DFT results

Crystal; System; Method; Remark; Defect level (0/-2) above EV of a-Al2O3 [eV]
an O vacancy near the interface of amorphous Al2O3 on amorphous SiO2; 2.6 Å into the amorphous Al2O3 from interface 1, at a site bonded to 3 Al; HISS; "one site in one model; the glass itself may hold the carrier; not converged with the cell's size; the same calculation in HSE06 missed its lab check"; 6.33